Computed values

Q: What does PBEsol ΔSCF on r2SCAN+rVV10 geometries give for a surface Ru atom (bonded to 9 Ru, and to C and Co of the adsorbate; 0.1 Å above the adsorbate-free surface's top heavy atom; one of 2 alike) beside intact adsorbed CoCp(CO)2 on clean Ru(0001) (at a coverage of 0.99/nm²) (remark: its lab check passed, but had no case like this; at best metastable, as a reacted form is lower)?
A: The core-level Ru 3d5/2 binding energy (from the Fermi level, calibrated to one measured line) is 279.73 eV and the core-level Ru 3d5/2 binding-energy shift (relative to the substrate's own line) is -0.26 eV.

Task: estimate the r2SCAN+rVV10 result for the BCl3 adsorption complex on OH-covered amorphous HfO2, with 6.7 OH groups/nm² (intact molecule, surface coverage 0.84 nm^-2) (remark: one small patch, and a learned potential made the glass; a bond of the surface opens).
Answer: net Bader charge on the adsorbate 0.01 e and vacuum level shift on adsorption 0.66 eV

Task: estimate the RPBE//rev-vdW-DF2 result for adsorbed CN on Mo(110) (remark: the same calculation in rev-vdW-DF2 missed its lab check).
Answer: formation energy (against CH4(g), NH3(g) and H2(g)) 1.12 eV

Task: estimate the ωB97M-V//ωB97X-D3(BJ) result for the gas-phase ion-pair formation e⁻ + GeMe(NH2)2 → Ge(NH2)2⁺ + CH3⁻ + e⁻ (remark: not checked against measurements).
Answer: thermochemical threshold energy at 0 K 9.61 eV

Q: What does r2SCAN+rVV10 give for the etch step CH3Cl(g) → CH3 (on 1 O and 1 Sr) + Cl (on 2 Sr) (CH3Cl breaking its C-Cl bond) on bare (001) face of tetragonal-phase SrTiO3, terminated by a SrO plane (lateral cell area of 1.21 nm²)?
A: The Cl-C distance at the transition state (a bond that the reaction breaks) is 2.20 Å and the lower bound on the transition state's imaginary frequency is 507 cm-1.

Task: estimate the B2GP-PLYP-D3(BJ)//ωB97X-D3(BJ) result for the gas-phase EI fragmentation pathway ZrO(OH) + e⁻ → Zr(OH) + O⁺ + 2e⁻ (remark: not checked against measurements; spin-contaminated).
Answer: thermochemical threshold energy at 0 K 21.49 eV

Task: estimate the RPA@r2SCAN on r2SCAN+rVV10 geometries result for ZrO2 in the polar orthorhombic Pca2_1 phase ((001) thin film, +2% biaxial misfit strain, collective polarization reversal with O²⁻ moving across the cation layers, via space group Pbcm) (remark: not checked against measurements).
Answer: switching barrier 146.0 meV per formula unit

Q: What does optB88-vdW//rev-vdW-DF2 give for Zn(C2H5) + H → Zn + C2H6 (all species adsorbed on Cu(111)) (remark: the same calculation in rev-vdW-DF2 missed its lab check)?
A: The activation barrier from the separately adsorbed reactants is 1.48 eV.